Simulation summary

According to WC, cubic RhZnTe (No. 216) has a DOS near E_F (about ±0.2 eV) of 0.479 states/eV per atom and a ⟨v_F⟩ of 6.234 10⁵ m/s. According to PBEsol, tetragonal RuTa₂Ge₂ (No. 127) has a DOS near E_F (about ±0.2 eV) of 0.319 states/eV per atom, a G_Hill of 110.0 GPa, an E_VRH of 281.4 GPa, a stiffness matrix element C11 of 370.5 GPa, a stiffness matrix element C12 of 167.6 GPa and a stiffness matrix element C13 of 136.1 GPa.